r2SCAN ΔSCF on r2SCAN+rVV10 geometries predicts that a surface Ru atom (bonded to 6 Al and 4 Ru, and to Al of the adsorbate; level with the adsorbate-free surface's top heavy atom) beside reacted AlMeCl2 (split into CH3AlCl (on Ru) and Cl (on Al and Ru)) on bare RuAl(110) (coverage 1.00 per nm²) (remark: its lab check passed, but had no case like this; other products may be lower) has a core-level Ru 3d5/2 binding-energy shift (relative to the substrate's own line) of 0.01 eV, an initial-state part of the Ru 3d5/2 shift (relative to the substrate's own line) of 0.03 eV and a final-state (screening) part of the Ru 3d5/2 shift (relative to the substrate's own line) of -0.02 eV.